Formula  Symmetry  Method  Result  measured
TiTa₅C₆  C2/m  r²SCAN  density 12.94 g/cc; energy relative to competing phases 0 meV/atom; E_coh per atom 8.29 eV/atom; D(EF) 0.31 per eV per atom  -
SnO2  P-3m1  r²SCAN  density 5.97 g/cc; energy relative to competing phases 226 meV/atom; E_coh per atom 4.62 eV/atom  SnO2 (P42/mnm): cohesive energy = 4.76 eV per atom (heats of formation); SnO2 (cassiterite, P42/mnm): density = 6.9 g/cm³ (average for mineral)
Zn₂SnS₄  I4̄2m  r²SCAN  density 3.97 g/cc; energy relative to competing phases 42 meV/atom; E_coh per atom 3.30 eV/atom  -
U₂RhSi₃  P6/mmm  r²SCAN  density 9.47 g/cc; energy relative to competing phases -17 meV/atom; E_coh per atom 5.75 eV/atom; D(EF) 0.91 per eV per atom  -
Ti₂ZnC MAX phase  -  LDA  density 5.53 g/cc; energy relative to competing phases 73 meV/atom; D(EF) 0.69 per eV per atom  -
Mn₅Co₃  Cmmm  OFR2  density 8.67 g/cc; D(EF) 0.51 per eV per atom  -
Sc₄GeS₃  I4/mmm  r2SCAN+rVV10  density 3.94 g/cc; energy relative to competing phases -6 meV/atom; E_coh per atom 5.66 eV/atom; D(EF) 0.36 per eV per atom  -
Sc6Co16Si7  Fm-3m  r²SCAN  density 6.38 g/cc; energy relative to competing phases -11 meV/atom; E_coh per atom 5.11 eV/atom; D(EF) 0.67 per eV per atom  -
Cu₂GeTe₃  Imm2  LDA  density 6.35 g/cc; energy relative to competing phases 21 meV/atom; D(EF) 0.18 per eV per atom  Cu2GeTe3 (phase not stated): density = 5.92 g/cm³
γ′-Ni₃Al  Pm3̄m  r²SCAN  density 7.71 g/cc; energy relative to competing phases -35 meV/atom; E_coh per atom 4.80 eV/atom; D(EF) 0.50 per eV per atom  density = 7.5 g/cm³, cohesive energy = 4.62 eV per atom (L1_2)
β-Mg₂Si  -  r2SCAN+rVV10  density 2.01 g/cc; E_coh per atom 3.02 eV/atom  density = 1.95 g/cm³ (fluorite, calculated from lattice constant)
LuIrGe  Pnma  r²SCAN  density 13.70 g/cc; energy relative to competing phases -45 meV/atom; E_coh per atom 6.13 eV/atom; D(EF) 0.28 per eV per atom  -